Simulation summary

compound & system & theory & remark & aluminum 2p3/2 ionisation energy referred to the adsorbate-free surface's vacuum level after calibration against a single measured line [eV] \\
\hline
clean α-Al2O3(0001) & surface Al atom (bonded to 3 O, and to O of the adsorbate; 0.5 Å above the adsorbate-free surface's top heavy atom) beside intact adsorbed CO2, areal coverage of 0.73 per square nanometer & PBEsol ΔSCF on r2SCAN+rVV10 geometries & its calibration, in a metal, may not carry over & 79.48 \\